Simulation summary

formula  system  method  remark  result
an As vacancy near the interface of HfO2 on GaAs(110)  0.9 Å into the GaAs from interface 1, the upper (110) face of GaAs against HfO2, at a site bonded to 3 Ga + 1 Hf, Fermi level at the VBM of GaAs, against grey As  HSE06 hybrid DFT  one site in one model; the defect moves or rebonds away from this site; includes a wider rearrangement of the stack; not converged with the cell's size; not checked against measurements  formation energy (charge -2) 3.80 eV; formation energy (charge -3) 4.75 eV
adsorbed atomic N on Al-terminated NiAl(100)  -  RPBE//rev-vdW-DF2  the same calculation in rev-vdW-DF2 missed its lab check  formation energy (against NH3(g) and H2(g)) -0.23 eV
CHCH2NH2* on Co/Si-terminated CoSi2(110)  -  RPBE//rev-vdW-DF2  the same calculation in rev-vdW-DF2 missed its lab check  formation energy (against CH4(g), NH3(g) and H2(g)) 2.13 eV
vacant O site near the interface of SiO2 on both polar faces of Al0.25Ga0.75N  1.8 Å into the amorphous SiO2 from interface 2, the N face, (000-1), of Al0.25Ga0.75N against SiO2, at a site bonded to 1 Ga + 1 Si, Fermi level at the VBM of Al0.25Ga0.75N, against O2 molecules  HISS  one site in one model; not checked against measurements  formation energy (charge 0) 4.27 eV
near-interface Si vacancy at nitrided SiO2 on the polar faces of 4H-SiC  1.3 Å into the 4H-SiC from interface 2, the C face, (000-1), of 4H-SiC against nitrided SiO2, at a site bonded to 2 C + 2 N, Fermi level at the VBM of 4H-SiC, against Si  r2SCAN meta-GGA  one site in one model; includes a wider rearrangement of the stack; not checked against measurements  formation energy (charge 0) 4.61 eV; formation energy (charge -1) 6.36 eV; formation energy (charge -2) 8.96 eV
Al(CH3)2Cp adsorbed on Al/Cu-terminated η2-CuAl(001) (axes b < c < a)  -  rev-vdW-DF2  this method missed its lab check  formation energy (against Al(CH3)2Cp(g)) -1.55 eV; formation energy (against Al(s), CH4(g) and H2(g)) 5.50 eV
one F atom replacing one O atom in amorphous Ga-Zn oxide (Ga:Zn atomic ratio 5:1)  mean over 9 sites with 2 Ga around the defect's anion, Fermi level at the conduction band minimum, against ½F2 and ½O2  HSE06 hybrid DFT  a learned potential made the glass; not checked against measurements  formation energy (charge +1) 0.18 eV; formation energy (charge -1) 0.30 eV
CCHCH2CHCHCHCHCH ring adsorbed on Rh(100)  -  r²SCAN+rVV10//rev-vdW-DF2  the same calculation in rev-vdW-DF2 missed its lab check  formation energy (against CH4(g) and H2(g)) 7.18 eV
H interstitial near the Al2O3–Ge(001) interface  2.2 Å into the Ge from interface 2, the lower (001) face of Ge against Al2O3, bonded to 1 O at charge +1, bonded to 1 Ge at charge -1, Fermi level at the VBM of Ge, against H2 molecules  HSE06 hybrid DFT  one site in one model; its depth differs with its charge; not checked against measurements  formation energy (charge +1) -0.44 eV
SiH2Cl adsorbed on CsCl-type RuSi(110), Ru/Si termination, O precoverage 12.3 nm⁻²  0.97 nm² cell  r²SCAN+rVV10//rev-vdW-DF2  the same calculation in rev-vdW-DF2 missed its lab check on clean surfaces; the surface itself rearranges; the layer rearranges into a lower form than its reference; the search may have missed a lower arrangement of the layer; may include a further rebuilding of the surface  formation energy (against SiH4(g), HCl(g) and H2(g)) -1.12 eV; change in adsorption energy from the clean surface (positive if weaker) 1.26 eV
CH2CCHNCH adsorbed on θ-CuAl2(101) (Al/Cu-terminated)  -  r²SCAN+rVV10//rev-vdW-DF2  the same calculation in rev-vdW-DF2 missed its lab check  formation energy (against CH4(g), NH3(g) and H2(g)) 6.06 eV
Ga on As's site near the interface of pseudomorphic In0.5Ga0.5As on InP(001)  1.0 Å into the In0.5Ga0.5As from interface 1, at a site bonded to 1 Ga + 3 In, Fermi level at the VBM of In0.5Ga0.5As, against α-Ga and grey As  r2SCAN meta-GGA  one site in one model; not checked against measurements  formation energy (charge -1) 2.28 eV; formation energy (charge -2) 2.95 eV
O_i near the a-Al2O3/a-InGa3Zn2O8 interface  0.8 Å into the amorphous InGa3Zn2O8 from interface 1, bonded to 1 O + 1 Zn at charge +1, bonded to 1 Al + 1 Ga + 1 Zn at charge -2, Fermi level at the VBM of amorphous InGa3Zn2O8, against O2 molecules  HISS  one site in one model; includes a wider rearrangement of the stack; the defect moves or rebonds away from this site; its depth differs with its charge; not checked against measurements  formation energy (charge -1) 4.18 eV
interstitial O in amorphous In-Ga-Zn oxide (In:Ga:Zn = 1:1:2)  at a site where it rests at charge 0 as a peroxide ion, with O bonded to Ga at 1.89 Å, Ga at 1.97 Å, and O bonded to Zn at 2.10 Å, In at 2.14 Å, Fermi level at the conduction band minimum, against ½O2  HSE06 (relaxed in HSE06)  a learned potential made the glass; not checked against measurements, and a related check on crystals missed; one site in one model; includes a lasting rearrangement of the glass  formation energy (charge -2) -1.51 eV
interstitial hydrogen near the interface between amorphous HfO2 and monolayer WSe2  4.0 Å into the amorphous HfO2 from interface 1, bonded to 1 O at charge +1, bonded to 2 Hf at charge -1, Fermi level at the VBM of monolayer WSe2, against H2 molecules  HSE06+D3(BJ)  one site in one model; not checked against measurements  formation energy (charge +1) -0.77 eV; formation energy (charge -1) 1.54 eV
additional H atom adsorbed on the Al-terminated (100) surface of RuAl carrying 16.1 preadsorbed H per nm²  1.61 nm² cell  optB88-vdW//rev-vdW-DF2  the same calculation in rev-vdW-DF2 missed its lab check on clean surfaces; the layer rearranges into a higher form than its reference, and a lower one may exist  formation energy (against H2(g)) -0.31 eV